Computed values

According to rSCAN, a 2D sheet of TaTe2 (P63/mmc) (3L) has a N(E) within ~0.2 eV of EF of 0.795 states/eV per atom.
At the PET-OMAD-S (machine-learned potential) level, a neutral In-on-Li antisite (next to 4 Ir and 4 Li) in Li2IrIn (F-43m) (32-atom cell, from the pure elements) shows a ΔEf of -0.44 eV.
At the DFT (LDA) level, CoNi2Si6 (Immm) (remark: doubtful: it includes the strain energy of another functional's geometry) shows a formation energy of -0.52 eV atom⁻¹.
At the PET-OMat-S (machine-learned potential) level, a hafnium substitutional on tantalum (6-fold site) in Ta3CN2 (Cm) (substituted fraction x = 1/18) shows a ΔE_sub of -0.65 eV.
At the DFT-PBEsol level, a neutral Al-on-Sb antisite in InAlSb2 (I-42d) (32-atom cell, from the pure elements) (remark: doubtful) shows a ΔEf of 1.75 eV.
According to PET-OMat-S (machine-learned potential), In3SbP2 (I-4m2) has a formation energy of -0.15 eV atom⁻¹.
According to PBE+D3(BJ), the (11-20) surface of In4GaP5 (R3m) (6.2 Å film) has an ionisation energy of 5.39 eV.
At the DFT (LDA) level, a (110)-oriented zinc-blende Si0.5Ge0.5 surface (H-terminated 4.0 Å slab) shows a calculated energy band gap of 2.17 eV. As measured, Si0.5Ge0.5 (alloy, amorphous) has an optical gap of 1.45 eV (film, hydrogenated a-Si,Ge:H, about 50 at.% Ge, glow discharge, Tauc plot).
At the MACE-MPA-0 (machine-learned potential) level, NbWMoS6 (Cm) (remark: doubtful: it includes the strain energy of another functional's geometry) shows a formation energy of -0.86 eV atom⁻¹.
According to WC, a (010)-oriented AgInS2 surface (Pna21) (4.1 Å slab) has an ionisation energy of 6.04 eV.
At the PW91 level, a (100)-oriented LaIr2As2 surface (P4/nmm) (6.5 Å slab) shows a calculated energy band gap of 0.00 eV.
According to DFT-PBEsol, a (010)-oriented ordered AlAs0.25Sb0.75 surface (Cm) (10.7 Å slab) has an EA of 4.49 eV.
According to DFT (r2SCAN), a 2D sheet of ordered VCl1.5Br1.5 has a thickness excluding van der Waals radii of 2.813 Å.
At the DFT-PBEsol level, SiSSe (P1) shows a lattice parameter a of 5.912 Å, a lattice constant b of 6.009 Å, a c-axis length of 8.012 Å, a mass density of 3.262 g cm⁻³, a mean NN distance of 2.193 Å and a mean nearest-neighbour (NN) distance of silicon for a coordination number of 4 of 2.217 Å. Experimentally, SiSSe (phase not stated) has a density of 2.67 g/cm³ (orthorhombic, shock-synthesised, X-ray density).
According to MACE-MPA-0 (machine-learned potential), YIn3Al4O12 (R3) has a compression modulus of 182 GPa.
At the HSE06@PBE level, the (11-20) surface of SnGe2SeTe2 (P3m1) (8.5 Å film) shows an EA of 3.93 eV.